DFT results

[r²SCAN] B20 PtAl in P213, +0.75% shear strain between [110] and [001]: mean nearest-neighbour distance = 2.601 Å, shortest Al–X distance (X in the first shell) = 2.598 Å, largest Al–ligand distance in the first coordination shell = 2.633 Å
[r²SCAN] tetragonal BaHfRuAs2 in I-4m2, in the BaTaRuAs2 lattice: mean nearest-neighbour distance = 2.763 Å, ⟨d⟩ from the Hf site to its 8 NNs = 2.711 Å
[r²SCAN] hexagonal Hf6NiGe2 in P-62m, uniaxial ε_[0001] = +1%, ε⊥ = 0: mean nearest-neighbour distance = 2.741 Å, shortest Hf–X distance (X in the first shell) = 2.575 Å, largest Hf–ligand distance in the first coordination shell = 3.554 Å
[r²SCAN] cubic RbSrMg4 in F-43m, in the BaSrMg4 lattice: mean nearest-neighbour distance = 3.431 Å, ⟨d⟩ from the Rb site to its 16 NNs = 3.873 Å
[r²SCAN] Si5C in I-4m2, +2.25% biaxial strain in the (001) plane, other dimensions held: mean nearest-neighbour distance = 2.202 Å, shortest Si–X distance (X in the first shell) = 2.090 Å, largest Si–ligand distance in the first coordination shell = 2.321 Å
[r²SCAN] rhombohedral RbGaH in R-3m, in the KGaH lattice (remark: doubtful): mean nearest-neighbour distance = 2.039 Å
[r²SCAN] tetragonal ordered Ge0.125Si0.875C in P-4m2, in the SnSi7C8 lattice: mean nearest-neighbour distance = 1.919 Å, ⟨d⟩ from the Ge site to its 4 NNs = 1.979 Å
[r²SCAN] monoclinic Cs2RbTlPd2S4 in Cm, shear strain of +2.25% between the [001] and [010] directions: mean nearest-neighbour distance = 2.753 Å, shortest Rb–X distance (X in the first shell) = 3.450 Å, largest Rb–ligand distance in the first coordination shell = 4.516 Å
[HSE06] InAlPSb in Pmm2, on the lattice of InAlAsSb: mean nearest-neighbour distance = 2.614 Å, ⟨d⟩ from the P site to its 4 NNs = 2.532 Å
[r²SCAN] tetragonal Lu2PdAg in P4/mmm, in the Sc2PdAg lattice: mean nearest-neighbour distance = 2.888 Å, ⟨d⟩ from the Lu site to its 14 NNs = 3.099 Å
[r²SCAN] delta′-NbN, uniaxial ε_[1-100] = +1.5%, ε⊥ = 0: mean nearest-neighbour distance = 2.217 Å, shortest N–X distance (X in the first shell) = 2.217 Å, largest N–ligand distance in the first coordination shell = 2.228 Å
[r²SCAN] cubic SrTiO3 in Pm-3m, shear strain of +3.38% between the [110] and [001] directions: mean nearest-neighbour distance = 2.109 Å, shortest Ti–X distance (X in the first shell) = 1.954 Å, largest Ti–ligand distance in the first coordination shell = 1.954 Å
[r²SCAN] GaAlB2As4 in Cm, on the lattice of GaAlB2P4: mean nearest-neighbour distance = 2.087 Å, first-shell ⟨d⟩ at the As site = 2.039 Å
[r²SCAN] tetragonal NaHS in I4/m, (001)-plane biaxial strain: +2.4%, cell clamped out of plane: mean nearest-neighbour distance = 1.866 Å, shortest H–X distance (X in the first shell) = 1.351 Å, largest H–ligand distance in the first coordination shell = 1.351 Å
[HSE06] CdNiC2O6 in R-3, +2% biaxial strain in the (0001) plane, other dimensions held: mean nearest-neighbour distance = 1.474 Å, shortest C–X distance (X in the first shell) = 1.284 Å, largest C–ligand distance in the first coordination shell = 1.284 Å
[r²SCAN] hexagonal CaAuGe in P63/mmc, in the CaPtGe lattice: mean nearest-neighbour distance = 2.702 Å, ⟨d⟩ from the Au site to its 3 NNs = 2.458 Å